Simulation summary

Q: What does r2SCAN give for hexagonal Rh3Sm7 in P63mc, #186?
A: The bulk modulus (K) is 52.9 GPa.

Task: estimate the r2SCAN result for Ti4Fe in I4/mmm.
Answer: ρ × λ (worst axis) 32.4 ×10⁻¹⁶ Ω m²

Q: What does r²SCAN+rVV10 give for monoclinic TiCeCsS4 in P21/m, #11?
A: The electron effective mass along the b axis is 23 m0 and the electron effective mass along a is 24 m0.

Q: What does r²SCAN+rVV10 give for triclinic C30H30HgN4 in P-1, #2?
A: The energy separation ΔE to the next valence band is 0.01 eV.

Q: What does r2SCAN give for tetragonal ZnNi3La2Si4 in P-4m2, #115 (remark: metallic, and in good metals electrons carry most of the heat)?
A: The bulk modulus divided by modulus of rigidity is 1.69, the speed of longitudinal sound waves is 5.88 km/s, the transverse speed of sound is 3.38 km/s, the mean sound speed is 3.75 km/s, the T_D is 439 K and the minimum lattice thermal conductivity is 1.1 W m⁻¹ K⁻¹.

Q: What does r2SCAN give for KPaTiO5 in C2/c?
A: The formation enthalpy is -3.34 eV per atom.

Task: estimate the r2SCAN result for monoclinic Al2AuPd6 in C2/m, #12.
Answer: density of states at the Fermi level 0.33 per eV per atom

Task: estimate the r2SCAN result for Cu(SO2)2(PF6)2 in Fdd2.
Answer: slope of E_g versus pressure -17.6 meV/GPa, calculated band-gap deformation potential dE_g/d ln V 0.25 eV, calculated direct-gap volume deformation potential a_V 0.30 eV, relative change in magnetic moment per unit volumetric strain, (dM/M)/(dV/V) 0.00 and bulk modulus (K) 14.2 GPa

Task: estimate the r²SCAN+rVV10 result for Cs3RbK2Cl6 in C2/m.
Answer: formation enthalpy -2.28 eV per atom

Q: What does r2SCAN give for La4Ni3C5 in C2/m?
A: The density of states at the Fermi level is 0.48 per eV per atom.

Task: estimate the r2SCAN result for TaNbCo4 in F-43m.
Answer: net magnetization 1.08 μB/atom

Task: estimate the r2SCAN result for tetragonal Ca8Sb4H2O in I4/mmm, #139.
Answer: r2SCAN band gap without spin-orbit coupling 1.14 eV